tetragonal ordered CdSe0.5Te0.5 (space group No. 122) (at 0.5 GPa) was studied in DFT-PBEsol, where its theoretical Eg equals 0.5 eV.